Simulation summary

Compound  Space group  Case  Method  Result
Al1 As3 In2  C2  (100) face, 18.9 Å thick  HSE  theoretical energy gap 1.45 eV
Cu2 Sc2 Zn1  P4/mbm  (100) face, 7.0 Å thick  r²SCAN  N(E) within ~0.2 eV of E_F 0.809 states/eV per atom